Compound, System, Method, Remark, Result
corundum (aluminum oxide), "S incorporated on the O sublattice (S_O), charge +1, spin 1/2, about C2 symmetry, nucleus: Al with 5 O at 1.77 to 2.09 Å and 1 S at 2.28 Å, 2.28 Å from the atom with the most spin, mean of 2 alike", HSE, this charge is never the stable one; the isotropic part lacks core polarization, smallest-magnitude principal value of the ²⁷Al hyperfine tensor -2.94 MHz; intermediate-magnitude principal value of the ²⁷Al hyperfine tensor -3.30 MHz; largest-magnitude principal value of the ²⁷Al hyperfine tensor 5.22 MHz
splitting of adsorbed MoBr4 into adsorbed MoBr3 and one bromine adatom on Si-terminated Mo3Si(110) with silicon predeposited at an areal density of 8.9 atoms/nm², supercell area of 1.35 nm², RPBE//rev-vdW-DF2, the saddle has no imaginary mode on a rigid slab; the clean surface was searched harder than the layer, "transition-state energy relative to that on the clean surface, both referenced to the gas phase 0.63 eV"